Computed values

CaZn12 (I4/mmm) was studied in r²SCAN, where its density equals 6.86 g/cm³, its cohesive energy equals 1.67 eV/atom and its states at Fermi level equals 0.223 per eV per atom. CaAg5P (I4/mmm) was studied in r²SCAN, where its formation energy equals -0.32 eV/atom. Nb4ZnGaC2 (P-6m2) was studied in r²SCAN, where its plasma energy in r2SCAN equals 3.29 eV, its resistivity at 300 K of a square wire 8 nm wide in r2SCAN equals 44.6 μΩ cm, its phonon-limited resistivity at 77 K by Ziman's formula equals 6.21 μΩ cm, its rise of the phonon-limited resistivity with temperature at 300 K in r2SCAN equals 0.39 % per K, its Drude lifetime of the electrons at 300 K in r2SCAN equals 10.6 fs and its ratio of the highest to the lowest resistivity by direction in r2SCAN equals 4.69. SrZnGeO4 (I-4) was studied in r2SCAN, for one domain at 0 K, where its size of the longitudinal piezoelectric coefficient d along c equals 0.0 pC/N.